Calculated properties

Within revTPSS, WMo6C7 (P-6m2) is found to have a density of states within about 0.4 eV of the Fermi level of 0.210 states/eV per atom.
Fe3TlTe3 (P63/m) (+1.6% uniaxial strain along [0001]) was studied in PBE, where its density of states within about 0.4 eV of the Fermi level equals 0.641 states/eV per atom, its spin polarisation near the Fermi level equals 36.68 %, its largest spin moment on one atom equals 2.184 μB, its energy relative to the unstrained cell equals 1.056 meV/atom and its uniaxial stress, positive in tension equals 1.040 GPa.